Simulation summary

Calculations on a neutral Sb vacancy in Ba2AuSb (space group Fm-3m) (32-atom cell) with HSE06 (remark: doubtful) yield a net spin magnetisation per cell of 1 μ_B.
Calculations on tetragonal IrV with TM yield a near-Fermi-level density of states (DOS, window half-width ≈ 0.4 eV) of 1.057 states/eV per atom.
With r2SCAN+SOC, we obtain for monoclinic GeNb4Se8 (space group C2/m) (remark: doubtful: it includes the strain energy of another functional's geometry) an enthalpy of formation of -0.88 eV per atom.
Calculations on the (110) surface of half-Heusler ZrNiGe (space group F-43m) (6.2 Å film) with vdW-DF yield a work function of 3.66 eV.
With MS0, we obtain for tetragonal CrRu5Si4 (101) (space group P4/mmm) (thickness t = 8.5 Å) (remark: not the ground state; doubtful) a work function of 4.30 eV.
With PBEsol, we obtain for Y6LaSbO12 (space group R-3) an electron band mass of 1.35 mₑ.
Calculations on monoclinic Ba2S6SnSr3 (space group C2) with r²SCAN yield an enthalpy of formation of -2.09 eV per atom.
With LDA, we obtain for the (100) surface of Ti2NbGe2 (space group P4/mbm) (13.6 Å film) (remark: doubtful: it includes the strain energy of another functional's geometry) a γ_surf of 2.67 J/m^2.
With MS-B86bl, we obtain for the (010) surface of Ca3Pd2Au (space group Cmmm) (22.2 Å film) (remark: doubtful: it includes the strain energy of another functional's geometry) a γ_surf of 0.69 J/m^2.
With HSE06+D3, we obtain for trigonal Bi4Ga4Ge4SSe3 (space group P3m1) a cell volume per atom of 28.4 Å³ per atom.
Calculations on a neutral Ga vacancy defect (v_Ga) (next to 1 In and 3 Se) in trigonal Ga2InSe2Te (space group P3m1) (supercell size: 48 atoms, reference: pure elements) with MS0 (remark: doubtful: it includes the strain energy of another functional's geometry) yield a formation energy E_f of 2.13 eV.
With r²SCAN, we obtain for a neutral Pd vacancy (site 2 of 5) in Sc3Pd12Sb (space group P4/mmm) (32-atom cell, from the pure elements) a formation energy E_f of 0.87 eV.